Computed values

According to LAK, a neutral Fr vacancy (VFr) in FrRb3Se2 (space group #115) (periodic cell with 24 atoms) has a net spin moment of the cell of 1 μB and a largest spin moment on one atom of 0.084 μB. According to HSE06, a neutral Ti antisite on the Ru site (TiRu) (site 1 of 3) in Ti4Ru5Si (space group #123) (periodic cell with 40 atoms) has a density of states within about 0.4 eV of the Fermi level of 0.268 states/eV per atom. At the HSE06 level, a neutral Pt vacancy (VPt) (next to 12 Pt) in Pt7Ge (space group #225) (periodic cell with 32 atoms) shows a density of states within about 0.4 eV of the Fermi level of 0.684 states/eV per atom. At the r2SCAN level, the (10-11) surface of Ca4S3 (space group R-3m) (3.4 Å film) shows a density of states within about 0.2 eV of the Fermi level of 0.416 states/eV per atom. At the PBEsol level, the neutral O interstitial (O_i) in ZrRu2Sn (space group #123) (32-atom supercell, referenced to the pure elements) shows a formation energy of -0.7 eV. According to HSEsol, the TiV3C2P2 (11-20) surface (space group #156) (film thickness 7.6 Å) has a density of states within about 0.2 eV of the Fermi level of 0.376 states/eV per atom. According to LDA, the GaAl2PAs2 (100) surface (space group #71) (film thickness 3.6 Å) has an ionization potential of 5.1 eV. At the HSE06 level, HfTeH2 (space group R3m) shows a calculated smallest direct gap of 1.343 eV and a hole mass (harmonic mean over directions) of 0.265 m_e. At the r2SCAN level, CsCuSe (space group #63) shows a volume of 37 Å³/atom. According to SCAN+rVV10, a Zr substitutional on Sc (ZrSc) in C14 Laves phase ScTc2 (space group #194) (1 in every 12 substituted) (remark: doubtful: it includes the strain energy of another functional's geometry) has a substitution energy of -0.2 eV. According to OFR2, K substituting for Sr in Sr3Pt (space group P312) (1 in 18) has a density of states within about 0.4 eV of the Fermi level of 0.589 states/eV per atom. According to LDA, a sheet of TeSe2 (space group R-3m) (1 layer) has a calculated band gap of 0.4 eV. According to r2SCAN, a thin (10-10)-oriented layer of Zr2NiZn3 (~9 Å thick, indexed on the ordered crystal's axes, outermost Zn replaced by Ag) has a magnetic moment of 0.3 μB/atom. At the MACE-MPA-0 (machine-learned potential) level, ScFeCo2Sb2 (space group Pmn21) shows a bulk modulus of 117 GPa. According to PBEsol, Nb2CrFe3 (space group #166) has a density of states within about 0.4 eV of the Fermi level of 1.345 states/eV per atom. At the PET-OMAD-S (machine-learned potential) level, Hf2TaGe6 (space group #21) shows a volume of 17 Å³/atom. At the r2SCAN+D3(BJ)-ATM level, the Sr2ScBiO6 (010) surface (space group #14) (film thickness 5.8 Å) shows a surface energy of 1.3 J/m2. According to SevenNet-0 (machine-learned potential), a neutral Si-on-Mn antisite in YMnVSi2 (space group I-4m2) (25-atom cell, from the pure elements) has a formation energy of 0.4 eV. At the r2SCAN level, the TaNb4Mn5 (110) surface (space group #123) (film thickness 8.6 Å) shows a work function of 4.6 eV. According to r2SCAN+D3(BJ), an isolated sheet of Nb7S12 (space group #12) (1-layer) has a mean distance to the nearest neighbour of 2.463 Å, a height between the outermost atoms of 9.321 Å and a lattice constant a of 5.753 Å. According to PBEsol, the (100) surface of AgCu2Al (space group Pmmn) (12.9 Å film) has a density of states within about 0.2 eV of the Fermi level of 0.387 states/eV per atom. According to PBEsol, a neutral Cs vacancy in CsCuS (space group Cmcm) (36-atom cell, from the pure elements) has a formation energy of 2.6 eV. At the PBEsol level, a Ti substitutional on Cu (TiCu) in stannite-type Cu2ZnGeS4 (1 in every 10 substituted) (remark: doubtful) shows a calculated widest gap near the Fermi level of 0.255 eV. As measured, undoped Cu2ZnGeS4 (stannite, I-42m) has a band gap of 2.25 eV (300 K, direct). According to MACE-MPA-0 (machine-learned potential), a Sb substitutional on P (SbP) (site 1 of 2) in NaYP2O7 (space group #4) (1 in every 8 substituted) has a substitution energy of 4.9 eV.